Computed values

monoclinic HgTi(AsO4)2 in C2/m, monoclinic / DFT-r2SCAN / theoretical smallest direct gap 2.80 eV